DFT results

crystal, symmetry, case, measured, functional, remark, result
Ba3Hf2O7, I4/mmm, electrons, -, HSE06 + SOC, -, maximum PF/τ at 300 K with a Seebeck coefficient of at least 100 μV/K in magnitude 9.9 ×10¹⁰ W/(m K² s)
tetragonal Zn4CsAs3, No. 123, -, -, r2SCAN, "may be too low, without LO-TO splitting", maximum phonon frequency 235 cm⁻¹
SrGeO3, Pm-3m, -, "static permittivity 100 (perovskite, approximate, powdered compact, capacitance at 100 kHz, decompressed high-pressure phase, far-IR reflectivity and capacitance)", r2SCAN, -, εs 20.4
Pd2P2O7, C2/c, at 300 K, -, r2SCAN, -, cubic anharmonic force as a percentage of the harmonic force at classical thermal displacements 13; percent of heat-carrying phonon scattering due to four-phonon processes 28; tunnelling contribution as a percentage of thermal conductivity 4
monoclinic Ga2Cu2TeS3, No. 5, -, -, HSE06 + SOC, -, thermoelectric power of the undoped crystal at 900 K with density-of-states scattering -963 μV K⁻¹
tetragonal CuZrGeAs, No. 129, -, -, r2SCAN, -, volume 16.6 Å³ per atom
triclinic TaMnMg2O6, No. 1, -, -, r2SCAN+U and HSE06, -, ion-clamped dielectric constant 4.29; ionic dielectric constant ε_ion 14.1; refraction index 2.07; Δn 0.132; optical reflectivity at photon energies below Eg 0.122; optical polarizability 13.3 Å³ per formula unit
monoclinic Y3ONSe2, No. 12, -, -, r2SCAN, -, Y RMS displacement per axis at 298 K 0.073 Å; O RMS displacement per axis at 298 K 0.079 Å; N RMS displacement per axis at 298 K 0.079 Å; Se RMS displacement per axis at 298 K 0.090 Å
tetragonal BiCa2Ba2PO, No. 107, -, -, HSE06 + SOC, -, intrinsic conductivity per unit relaxation time (σ/τ) at T = 300 K 0.00098 ×10¹⁸ per Ω m s; intrinsic conductivity per unit relaxation time (σ/τ) at T = 600 K 0.094 ×10¹⁸ per Ω m s; intrinsic conductivity per unit relaxation time (σ/τ) at T = 900 K 0.53 ×10¹⁸ per Ω m s
orthorhombic ZnLaCsTe3, No. 63, evaluated at temperature T = 300 K, -, r2SCAN+rVV10, -, ω at 50% κph accumulation 30 cm⁻¹; ω at 90% κph accumulation 87 cm⁻¹
orthorhombic NiAg2F4, No. 55, -, -, r2SCAN+U and HSE06, -, wavenumber ν̃ of the most intense IR line 372 cm⁻¹; IIR of the strongest band 304 km/mol; infrared intensity sum 1259 km/mol; highest polar LO phonon frequency 464 cm⁻¹
rhombohedral Mg4TeSe3, No. 160, -, -, r2SCAN, signs depend on the cell's orientation, second-order non-linear optical coefficient d33 5.39 pm/V; second-order non-linear optical coefficient d22 3.80 pm/V; second-order non-linear optical coefficient d31 -2.88 pm/V